Simulation summary

InNaFr2Sb2 (Ibam) by r2SCAN+rVV10 -> In–Sb nearest-neighbor distance 2.92 Å, Na–Sb nearest-neighbor distance 3.21 Å, Fr–Sb nearest-neighbor distance 3.87 Å
InPd7P2 (I4/mmm) by r²SCAN -> average atomic basin volume of palladium from Bader analysis 16.3 Å3, average atomic basin volume of indium from Bader analysis 15.0 Å3, average atomic basin volume of phosphorus from Bader analysis 12.8 Å3